## C₂H₆O₆P₂Pu (P2₁/c)
r2SCAN+rVV10 results
electron affinity E_EA of the free-standing monolayer: 4.44 eV
monolayer total magnetic moment: 4 μB per formula unit
single-layer thickness (outermost atoms, center to center): 8.23 Å
d_interlayer (bulk): 7.97 Å
shortest distance between atoms in adjacent layers: 2.31 Å

## I₄InLiO₁₂ (P-1)
r2SCAN+rVV10 results
electron affinity E_EA of the free-standing monolayer: 3.47 eV
single-layer thickness (outermost atoms, center to center): 7.01 Å
d_interlayer (bulk): 8.51 Å
shortest distance between atoms in adjacent layers: 2.64 Å

## Cl₈Li₂Th (C2/m)
r2SCAN+rVV10 results
electron affinity E_EA of the free-standing monolayer: 5.35 eV
single-layer thickness (outermost atoms, center to center): 3.52 Å
d_interlayer (bulk): 5.00 Å
shortest distance between atoms in adjacent layers: 3.57 Å

## BiN₃O₉ (P2₁/c)
r2SCAN+rVV10 results
electron affinity E_EA of the free-standing monolayer: 4.82 eV
single-layer thickness (outermost atoms, center to center): 9.60 Å
d_interlayer (bulk): 10.89 Å
shortest distance between atoms in adjacent layers: 2.93 Å

## BiI3 (R-3)
r2SCAN+rVV10 results
electron affinity E_EA of the free-standing monolayer: 3.83 eV
single-layer thickness (outermost atoms, center to center): 3.62 Å
lattice strain on going from bulk to free-standing monolayer: 0.3 %
d_interlayer (bulk): 6.96 Å
shortest distance between atoms in adjacent layers: 4.19 Å

## Ba₂Br₂Se (R-3m)
r2SCAN+rVV10 results
electron affinity E_EA of the free-standing monolayer: 3.29 eV
single-layer thickness (outermost atoms, center to center): 6.98 Å
lattice strain on going from bulk to free-standing monolayer: -0.3 %
d_interlayer (bulk): 9.82 Å
shortest distance between atoms in adjacent layers: 4.00 Å

## O₉Te₄ (R-3)
r2SCAN+rVV10 results
electron affinity E_EA of the free-standing monolayer: 3.71 eV
single-layer thickness (outermost atoms, center to center): 2.74 Å
lattice strain on going from bulk to free-standing monolayer: -0.2 %
d_interlayer (bulk): 4.82 Å
shortest distance between atoms in adjacent layers: 2.94 Å

## Ga2Te3 (P21/c)
r2SCAN+rVV10 results
electron affinity E_EA of the free-standing monolayer: 3.57 eV
single-layer thickness (outermost atoms, center to center): 4.58 Å
d_interlayer (bulk): 7.14 Å
shortest distance between atoms in adjacent layers: 4.00 Å

## hafnium nitride bromide (R-3m)
r2SCAN+rVV10 results
electron affinity E_EA of the free-standing monolayer: 4.22 eV
single-layer thickness (outermost atoms, center to center): 6.53 Å
lattice strain on going from bulk to free-standing monolayer: 0.0 %
d_interlayer (bulk): 9.78 Å
shortest distance between atoms in adjacent layers: 3.86 Å

## Br₂Te₂Th (C2/m)
r2SCAN+rVV10 results
electron affinity E_EA of the free-standing monolayer: 4.11 eV
single-layer thickness (outermost atoms, center to center): 4.96 Å
lattice strain on going from bulk to free-standing monolayer: 0.0 %
d_interlayer (bulk): 6.88 Å
shortest distance between atoms in adjacent layers: 3.40 Å

## Br₆Cu₂Pt (R-3)
r2SCAN+rVV10 results
electron affinity E_EA of the free-standing monolayer: 5.11 eV
single-layer thickness (outermost atoms, center to center): 2.93 Å
lattice strain on going from bulk to free-standing monolayer: 0.3 %
d_interlayer (bulk): 6.06 Å
shortest distance between atoms in adjacent layers: 3.80 Å

## BiS₃SnTl (P2₁/m)
r2SCAN+rVV10 results
electron affinity E_EA of the free-standing monolayer: 3.53 eV
single-layer thickness (outermost atoms, center to center): 9.80 Å
d_interlayer (bulk): 9.44 Å
shortest distance between atoms in adjacent layers: 3.13 Å

## Br₂Cu₃O₆Te₂ (C2/m)
r2SCAN+rVV10 results
electron affinity E_EA of the free-standing monolayer: 4.98 eV
single-layer thickness (outermost atoms, center to center): 5.73 Å
d_interlayer (bulk): 7.74 Å
shortest distance between atoms in adjacent layers: 3.59 Å

## ZrSnSe4 (Cmc21)
r2SCAN+rVV10 results
electron affinity E_EA of the free-standing monolayer: 4.13 eV
single-layer thickness (outermost atoms, center to center): 7.11 Å
d_interlayer (bulk): 7.69 Å
shortest distance between atoms in adjacent layers: 3.72 Å

## GeSe₃TeZr (Cmc2₁)
r2SCAN+rVV10 results
electron affinity E_EA of the free-standing monolayer: 4.17 eV
single-layer thickness (outermost atoms, center to center): 6.94 Å
d_interlayer (bulk): 7.76 Å
shortest distance between atoms in adjacent layers: 3.51 Å

## antimony oxysulfide (P4/nmm)
r2SCAN+rVV10 results
electron affinity E_EA of the free-standing monolayer: 4.14 eV
single-layer thickness (outermost atoms, center to center): 10.34 Å
lattice strain on going from bulk to free-standing monolayer: -0.2 %
d_interlayer (bulk): 13.54 Å
shortest distance between atoms in adjacent layers: 3.41 Å

## Ni₂PtSe₆ (C2/m)
r2SCAN+rVV10 results
electron affinity E_EA of the free-standing monolayer: 4.93 eV
single-layer thickness (outermost atoms, center to center): 2.67 Å
d_interlayer (bulk): 5.03 Å
shortest distance between atoms in adjacent layers: 3.27 Å

## SrPb3Br8 (R-3m)
r2SCAN+rVV10 results
electron affinity E_EA of the free-standing monolayer: 3.83 eV
single-layer thickness (outermost atoms, center to center): 3.33 Å
lattice strain on going from bulk to free-standing monolayer: -1.3 %
d_interlayer (bulk): 6.09 Å
shortest distance between atoms in adjacent layers: 3.87 Å

## Bi3O2Se3 (I4/mmm)
r2SCAN+rVV10 results
electron affinity E_EA of the free-standing monolayer: 4.30 eV
single-layer thickness (outermost atoms, center to center): 19.62 Å
lattice strain on going from bulk to free-standing monolayer: -0.3 %
d_interlayer (bulk): 22.37 Å
shortest distance between atoms in adjacent layers: 3.47 Å

## Nb2SiTe4 (P21/c)
r2SCAN+rVV10 results
electron affinity E_EA of the free-standing monolayer: 4.24 eV
single-layer thickness (outermost atoms, center to center): 3.76 Å
d_interlayer (bulk): 7.18 Å
shortest distance between atoms in adjacent layers: 3.90 Å

## basic mercuric sulfate (P3₁21)
r2SCAN+rVV10 results
electron affinity E_EA of the free-standing monolayer: 5.21 eV
single-layer thickness (outermost atoms, center to center): 1.85 Å
d_interlayer (bulk): 3.34 Å
shortest distance between atoms in adjacent layers: 2.60 Å

## Cl₂NpS₂ (C2/m)
r2SCAN+rVV10 results
electron affinity E_EA of the free-standing monolayer: 5.32 eV
single-layer thickness (outermost atoms, center to center): 4.04 Å
d_interlayer (bulk): 6.11 Å
shortest distance between atoms in adjacent layers: 3.36 Å

## tantalum disulfide (P6₃/mmc)
r2SCAN+rVV10 results
electron affinity E_EA of the free-standing monolayer: 5.91 eV
single-layer thickness (outermost atoms, center to center): 3.12 Å
lattice strain on going from bulk to free-standing monolayer: 0.0 %
d_interlayer (bulk): 6.11 Å
shortest distance between atoms in adjacent layers: 3.55 Å

## EuGa2I6 (R3)
r2SCAN+rVV10 results
electron affinity E_EA of the free-standing monolayer: 3.44 eV
monolayer total magnetic moment: 7 μB per formula unit
single-layer thickness (outermost atoms, center to center): 4.26 Å
lattice strain on going from bulk to free-standing monolayer: 0.3 %
d_interlayer (bulk): 7.72 Å
shortest distance between atoms in adjacent layers: 4.27 Å